First-principles data

With r2SCAN+D3(BJ), we obtain for WV$_{2}$S$_{2}$Se$_{4}$ [P3m1] (antiferromagnetic order between adjacent (11-20) planes) a magnetic moment of 0.00 μB per atom.
With PBEsol+SOC, we obtain for FeCo$_{9}$Pt$_{2}$ [P3m1] a magnetic moment of 1.48 μB per atom.
With GGA-PBEsol, we obtain for FePt$_{3}$Ni$_{3}$ [R3m] a magnetic moment of 0.79 μB per atom.
Calculations on Ba$_{2}$IrCrO$_{6}$ [Fm-3m] with PBE+U yield a magnetic moment of 0.10 μB per atom.
Calculations on VMn$_{2}$GaO$_{6}$ [R3] with MVS yield a magnetic moment of 1.00 μB per atom.
With HISS, we obtain for NbCo$_{2}$ [P6$_{3}$/mmc] ((0001) in-plane biaxial strain of +1.6%) (remark: doubtful: the cells may be in different spin or electronic states, so their differences needn't come from the stated change) a magnetic moment of 1.59 μB per atom.
Calculations on MnB$_{4}$ [Immm] ((100) in-plane biaxial strain of +2.4%) with DFT-LDA yield a magnetic moment of 0.08 μB per atom.
Calculations on MnPd2In [Fm-3m] (+2% biaxial strain in the (001) plane) with DFT-LDA yield a magnetic moment of 1.01 μB per atom.
With GGA-PBEsol, we obtain for K$_{2}$MoOCl$_{5}$ [I4mm] (-3% strain applied along the [100] axis) a magnetic moment of 0.11 μB per atom.
With GGA-PBEsol, we obtain for CaEu$_{2}$Al$_{6}$Ge$_{6}$ [P-31m] ((0001) in-plane biaxial strain of -1.5%) a magnetic moment of 0.92 μB per atom.
Calculations on Cr$_{3}$FeS$_{4}$ [I-42m] with GGA-PBEsol (remark: doubtful) yield a magnetic moment of 0.99 μB per atom.
With TM, we obtain for TiFe$_{2}$In [P4/mmm] (up-up-down-down antiferromagnetic order) a magnetic moment of 0.00 μB per atom.
With DFT-LDA, we obtain for Nb$_{3}$Fe$_{2}$Cu [P4/mmm] (with the lattice vectors of Hf$_{3}$Fe$_{2}$Cu) a magnetic moment of 0.28 μB per atom.
Calculations on MoCu3Co2 [P-6m2] (on the lattice of MoRu3Co2) with DFT-LDA yield a magnetic moment of 0.56 μB per atom.
Calculations on Co$_{3}$PtPd [R3m] (in the ferromagnetic phase) with r2SCAN+rVV10 yield a magnetic moment of 1.26 μB per atom.
Calculations on MnFeCoNi [R3m] with r2SCAN meta-GGA yield a magnetic moment of 2.05 μB per atom. As measured, MnFeCoNi (fcc, Fm-3m) has a saturation moment per atom of 0.19 μB (as-cast, not at 0 K).